Computed values

Crystal, Space group, Case, Method, Remark, e²qQ/h of ⁴⁷Ti [MHz]
anatase TiO2, I41/amd, "Cr on Ti's site, charge +1, spin 1/2, about Cs symmetry, nucleus: Ti with 6 O at 1.87 to 2.02 Å, 3.0 Å from the atom with the most spin, mean of 2 alike", PBEsol on HSE06 geometries, not checked against measurements, 10.9